Calculations on an O atom (neighbours Ga at 1.79 Å (which has 4 O), In at 2.05 Å (5 O), Zn at 2.09 Å (5 O)) in amorphous InGaZnO4 (defect-free, quenched sample 1, 1 eV broadening, energy scale calibrated to ZnO's measured peak) with r2SCAN with a full core hole (remark: such values missed their lab check; a learned potential made the glass) yield an O K-edge onset energy (σ = 0.25 Mb) of 531.51 eV, an O K-edge XAS centroid (528–548 eV) of 538.66 eV, a X-ray absorption peak energy E_p (O K edge, 1st of 3 peaks) of 533.9 eV, an energy position of oxygen K-edge XANES peak 2 of 3 of 541.0 eV and an O K-edge XANES peak position (peak 3 of 3) of 545.8 eV.